HSE06 hybrid DFT predicts that a regular Si–O bond near the SiO$_{2}$/4H-SiC interface on the polar faces, model 3 (0.2 Å into the amorphous SiO2 from interface 1, the Si face, (0001), of 4H-SiC against SiO2, total charge 0, reaction: Si-O + NH3 → Si-NH2 + H-O) (remark: one path at one site in one model; the bonds that change differ from those named; not checked against measurements) has an E$_{a}$,fwd of 2.08 eV, a reverse activation energy of 1.07 eV and a reaction energy ΔE$_{r}$ (E$_{FS}$ − E$_{IS}$) of 1.00 eV.